Simulation summary

- ZrSn3S8 [P-3m1]: rVV10 (remark: without LO-TO splitting) highest zone-center phonon frequency 333 cm⁻¹